Crystal; Symmetry; Functional; Formation energy [eV per atom]
Ge3Sb4; P-3m1; r2SCAN+rVV10; 0.0